Computed values

According to HSE06-D3(BJ)//r2SCAN+rVV10, the reaction S-H* + WF6 → S-WF5* + HF (first ligand exchange) on germanium (100)-(2×1) surface passivated with one SH and one H per dimer, SH groups in a line on one side of the dimer row (surface supercell of 1.28 nm²) (remark: r2SCAN+rVV10 missed its lab check on barriers) has an activation energy from the adsorbed state of 1.03 eV, an ETS − E(separated reactants) of 0.63 eV, an energy barrier of the reverse surface reaction, from adsorbed products of 0.54 eV and an energetic span δE, max(Ej − Ei) with state j after state i, desorption included of 1.03 eV.